Calculated properties

DFT (PBE) predicts that FeCoB2 (Cc) has an energy of formation of -0.36 eV/atom.

r2SCAN meta-GGA gives willemite-II Si₃N₄ a computed band gap of 4.77 eV. Experimentally, Si3N4 (amorphous) has a band gap of 5.0 eV (stoichiometric).

MACE-MPA-0 (machine-learned potential) gives BiTiO3 (R3m) a shear modulus (Hill average) of 47.22 GPa, a Young's modulus (Hill average) of 123.5 GPa, an elastic constant C11 of 179.7 GPa, an elastic constant C12 of 78.82 GPa, an elastic constant C13 of 74.23 GPa and an elastic constant C33 of 156.1 GPa.

DFT (PBE) predicts that TiZrHf₂O₈ (#115) has a lattice constant a of 3.556 Å, a lattice constant c of 10.48 Å, a density of 7.820 g/cm³ and a mean distance to the nearest neighbour of 2.028 Å.